DFT results

When the wet-etch step in which aqueous F⁻ breaks the Si-Br bond of Si(SiH3)3-Br (a model cluster for silicon previously etched with a halogen) (plus 3 explicit H2O, etchant conc. 1 M, proceeding associatively) is calculated with B3LYP-D4/C-PCM (remark: this method missed its lab check; rough, as its top isn't a saddle), the free energy rise between the two structures that determine the ωB97M-V barrier (25 °C) is 44.8 kJ mol⁻¹. We ran B3LYP-D4/C-PCM on OH⁻-mediated Al–N bond scission in the AlN model cluster Al(OH)F(H2O)-NHAl(OH)2(H2O) in water (explicit solvation by 3 extra waters, 1 molar etchant, hydrolytic mechanism) (remark: this method missed its lab check; the metal has fewer neighbors than in many solids, so may react far more easily than its film; the metal may hold too few waters; ωB97M-V's barriers on metals are below measured ones; forms with a further bridge, which can be much lower, were left out) and found that its free energy rise between the two structures that determine the ωB97M-V barrier (25 °C) is 52.1 kJ mol⁻¹. We ran B3LYP-D4/C-PCM on Ge–O scission in GeH3-OH(aq) by HF + H3O⁺ (associative mechanism, 3 additional explicit waters, preformed etchant complex at 1 mol/L) (remark: this method missed its lab check) and found that its free energy rise between the two structures that determine the ωB97M-V barrier (25 °C) is 14.1 kJ mol⁻¹. When In-N bond breaking by F⁻(aq) in InN modeled as an InCl2(H2O)-NHIn(OH)2(H2O) cluster (3 additional explicit waters, etchant concentration 1 mol/L, via initial coordination of the entering group to the metal) is calculated with B3LYP-D4/C-PCM (remark: this method missed its lab check; the metal has fewer neighbors than in many solids, so may react far more easily than its film; the metal may hold too few waters; ωB97M-V's barriers on metals are below measured ones; forms with a further bridge, which can be much lower, were left out), the free energy rise between the two structures that determine the ωB97M-V barrier (25 °C) is 71.5 kJ mol⁻¹. When hydrolytic Si–O bond scission by water alone in aqueous SiF3-OSn(OH)3 (a molecular model of tin silicate) (pure water, 3 explicit water molecules added, via the associative pathway) is calculated with B3LYP-D4/C-PCM (remark: this method missed its lab check; the metal has fewer neighbors than in many solids, so may react far more easily than its film; the metal may hold too few waters; forms with a further bridge, which can be much lower, were left out), the free energy rise between the two structures that determine the ωB97M-V barrier (25 °C) is 38.5 kJ mol⁻¹. We ran B3LYP-D4/C-PCM on the wet chemical oxidation of the Ga-P bond in GaP (cluster model Ga(OH)2(H2O)-PH2) by aqueous H2O2 (multistep oxidation, 1 extra explicit water, 1 M etchant) (remark: this method missed its lab check; B3LYP-D4 and ωB97M-V disagree, so the saddle may be misplaced; the metal has fewer neighbors than in many solids, so may react far more easily than its film; the metal may hold too few waters; ωB97M-V's barriers on metals are below measured ones) and found that its free energy rise between the two structures that determine the ωB97M-V barrier (25 °C) is 66.5 kJ mol⁻¹. When Ge-Ge scission by OH⁻(aq) (Ge model cluster: Ge(GeH3)(OH)F-GeH3) (plus 3 explicit H2O, etchant conc. 1 M, proceeding associatively) is calculated with B3LYP-D4/C-PCM (remark: this method missed its lab check; ωB97M-V's barriers for Ge and SiGe are far above those from measured etch rates), the free energy rise between the two structures that determine the ωB97M-V barrier (25 °C) is 77.3 kJ mol⁻¹. When the aqueous oxidation of the Si-Si bond of SiH2-Si on an edge of a ten-atom cage cut from silicon and capped with H, as on a (100) face (a cluster model of silicon) by H2O2 with HCl (3 further explicit waters, etchant at 1 mol/L, its parts already together, one-step oxidation) is calculated with B3LYP-D4/C-PCM (remark: this method missed its lab check), the free energy rise between the two structures that determine the ωB97M-V barrier (25 °C) is 129.8 kJ mol⁻¹. We ran B3LYP-D4/C-PCM on the aqueous cleavage of the Sc-N bond of Sc(OH)F(H2O)-NHSc(OH)2(H2O) (a cluster model of ScN) by water (3 further explicit waters, in pure water, hydrolysis) (remark: this method missed its lab check; the metal has fewer neighbors than in many solids, so may react far more easily than its film; the metal may hold too few waters; ωB97M-V's barriers on metals are below measured ones; forms with a further bridge, which can be much lower, were left out) and found that its free energy rise between the two structures that determine the ωB97M-V barrier (25 °C) is 54.1 kJ mol⁻¹. We ran B3LYP-D4/C-PCM on the aqueous cleavage of the Si-O bond of SiF3-OTi(OH)3 (a cluster model of a silicate of Ti) by OH⁻ (3 further explicit waters, etchant at 1 mol/L, associative path) (remark: this method missed its lab check; the metal has fewer neighbors than in many solids, so may react far more easily than its film; the metal may hold too few waters; forms with a further bridge, which can be much lower, were left out) and found that its free energy rise between the two structures that determine the ωB97M-V barrier (25 °C) is 72.6 kJ mol⁻¹. We ran B3LYP-D4/C-PCM on OH⁻-mediated Si–Ge bond scission in the SiGe model cluster Si(OH)3-Ge(GeH3)3 in water (plus 3 explicit H2O, etchant conc. 1 M, proceeding associatively) (remark: this method missed its lab check; ωB97M-V's barriers for Ge and SiGe are far above those from measured etch rates) and found that its free energy rise between the two structures that determine the ωB97M-V barrier (25 °C) is 66.6 kJ mol⁻¹. We ran B3LYP-D4/C-PCM on the aqueous reaction of water with the InSb model cluster In(OH)2(H2O)-SbH2 that breaks the In–Sb bond (microsolvated by 3 additional waters, hydrolysis in pure water) (remark: this method missed its lab check; B3LYP-D4 and ωB97M-V disagree, so the saddle may be misplaced; the metal has fewer neighbors than in many solids, so may react far more easily than its film; the metal may hold too few waters; ωB97M-V's barriers on metals are below measured ones) and found that its free energy rise between the two structures that determine the ωB97M-V barrier (25 °C) is 148.9 kJ mol⁻¹.